DFT results

r²SCAN gives BeF6LuTl in P21/m a principal EFG component Vzz at the Tl site of 2.68 ×10²¹ V/m², an electric field gradient asymmetry η at the thallium nucleus of 0.60, a principal EFG component Vzz at the Lu site of 7.56 ×10²¹ V/m², an electric field gradient asymmetry η at the lutetium nucleus of 0.85, a Lu quadrupolar coupling magnitude of 638 MHz and a highest nuclear quadrupole resonance frequency of lutetium of 126 MHz.

r2SCAN+U predicts that CoHLiO5S in P21/c has a mean Co spin magnetic moment including the spin polarization it induces of 3 μB.

r²SCAN gives Y5AuIn4 in P4/mmm an occupation n_5p per In atom of 2.3 and a centre of gravity of the occupied In 5p states with respect to the Fermi energy of -2.16 eV.

r2SCAN+rVV10 shifted to the HSE06 gap gives HLi3O4Te in P21/m a photon energy at which the direct absorption coefficient reaches 1 μm⁻¹ of 5.21 eV, a theoretical blueshift of the absorption onset from the bandgap of 0.20 eV, a photon energy at which the direct absorption coefficient reaches 10 μm⁻¹ of 5.38 eV, an α_dir(589 nm) of 0.00 per μm and an ideal PCE at 0.5 μm absorber thickness (direct transitions only) of 0.0 %.

HSE predicts that Cu6GeMoS8 in P63mc has a theoretical band gap with SOC of 1.76 eV.

HSE gives Cd2Cl6V in R-3 a size of the largest magnetic moment inside any vanadium atomic sphere of 2.49 μB.

r²SCAN gives Au7Ca2Zn in P-4m2 a R(450 nm) of 44 %, a R(550 nm) of 58 %, a R(633 nm) of 63 % and a R(650 nm) of 64 %.

r²SCAN predicts that manganese dicyanamide (MnC4N6) in P42/mnm has an electron effective mass mn* (density of states) of 4.4 mₑ, an effective DOS Nc (T = 300 K) of 2.3e+20 cm^-3, an energy distance to the next-lowest conduction band with the same spin orientation of 0.04 eV, a valence-band hole effective mass of 8.3 mₑ, a valence-band density-of-states effective mass of 14 mₑ and a valence band effective density of states Nv at room temperature of 1.4e+21 cm^-3.